{"formula": "Mo₂Ti₂CN", "sg": "#119", "xc": "PET-OMat-S (machine-learned potential)", "bulk modulus [GPa]": 192}